Calculated properties

With r2SCAN + T-matrix and Boltzmann transport, we obtain for Ga-site B (BGa) in beta-Ga2O3 (Ga(tet) site, q = 0, off-center B, N_def = 1e20 cm⁻³) (remark: this method missed its lab check) an average phonon-defect scattering rate at 1.5 THz due to the mass difference only of 0.26 ns⁻¹, an average phonon-defect scattering rate at 2 THz due to the mass difference only of 0.90 ns⁻¹, an average phonon-defect scattering rate at 3 THz due to the mass difference only of 3.9 ns⁻¹, an average phonon-defect scattering rate at 4 THz due to the mass difference only of 16 ns⁻¹ and an average phonon-defect scattering rate at 6 THz due to the mass difference only of 45 ns⁻¹.
Calculations on the reaction O-TaCl4* + BEt3 → O-TaEtCl3* + BEt2Cl (ligand swap with a co-reactant; following O-H* + TaCl5 → O-TaCl4* + HCl; the grafted Ta is bonded to one O and one OH of the surface) on α-cristobalite SiO2(101) with 4.9 single silanols per nm² (1.63 nm² cell) with rev-vdW-DF2//r2SCAN+rVV10 (remark: not checked against measurements; a higher saddle may lie on the way) yield an activation barrier from the adsorbed state of 1.15 eV, an energy of the transition state above the separated reactants of 0.65 eV, an energy barrier of the reverse surface reaction, from adsorbed products of 0.51 eV and a ΔE‡_overall, largest rise from any state to a subsequent one, desorption step included of 1.15 eV.
Calculations on V_O near the a-HfO2/a-In2O3 interface (z = 0.7 Å into a-HfO2 (z = 0 at interface 2), bonding neighbors: 2 Hf, 2 In) with DFT-r2SCAN (remark: one site in one model; shallow levels aren't counted; a nearby site is lower; a lower state of another sort isn't counted; a lower structure may be missing) yield an only stable charge state within the gap of amorphous In2O3 of 2 e.
With DD-PBE0 on HSE06 geometries, we obtain for Cl on O's site next to a vacancy of O in monoclinic ZrO2 in P21/c (charge -2, spin 1/2, on the O site with 4 Zr at a mean 2.21 Å and the O site with 3 Zr at a mean 2.09 Å, about C1 symmetry, nucleus: Zr with 7 O at 2.06 to 2.25 Å, 3.44 Å from the atom with the most spin) (remark: hardly checked against measurements for such a metal; much of the isotropic part may be the PAW potential's error; the isotropic part is numerically unsure by about 3 MHz; the orbital term is left out, and may be large; the isotropic part lacks core polarization) an isotropic hyperfine parameter a for zirconium-91 of -5.79 MHz.
With DFT-HSE06, we obtain for the C-Pt pair (C_i–Pt_Si) in diamond cubic Si in Fd-3m (charge +1, spin 1/2, about Cs symmetry, nucleus: Si with 1 C at 1.84 Å, 3 Si at 2.33 to 2.44 Å and 1 Pt at 2.68 Å, 1.84 Å from the atom with the most spin) (remark: the isotropic part lacks core polarization) an isotropic ²⁹Si hyperfine parameter A_iso of 30.3 MHz and an anisotropic HF interaction constant b for ²⁹Si (defined by A∥ = a + 2b) of 0.67 MHz.
With ωB97X-D3(BJ), we obtain for the initial complex formed between Al(C2H5)3 and HCOOH in the gas phase before protolytic cleavage to Al(C2H5)2(HCOO) and C2H6 (singlet state) an entropy relative to the separated reactants at 298 K and 1 bar of -172.1 J/(mol K) and an overall charge on the first reactant's atoms by Hirshfeld (stockholder) partitioning of -0.22 e.
With CCSD(T) with measured sublimation enthalpies and rev-vdW-DF2's formation energy of the solid, we obtain for the reaction 3 Ir(C2H4)2Cp(g) + 10 SiH3Cl(g) → Ir3Si5(s) + 3 CpH(g) + 5 SiCl2(g) + 6 C2H4(g) + 27/2 H2(g) a reaction enthalpy at 298 K of 1.93 eV.
Calculations on an O atom (bonded to 3 In and 1 Zn; 3.34 Å from the defect) at an O vacancy holding one H (charge +1; as H on metal; the missing O was bonded to 1 In and 3 Zn; nearest metals Zn at 1.7 Å, In at 2.2 Å, Zn at 2.4 Å, Zn at 2.5 Å and In at 3.3 Å) in In-Zn-O in the amorphous phase (In:Zn at. ratio 1:1) with HSE06 on r2SCAN geometries (remark: such values missed their lab check; a learned potential made the glass) yield an oxygen-17 quadrupolar coupling C_Q of -2.77 MHz.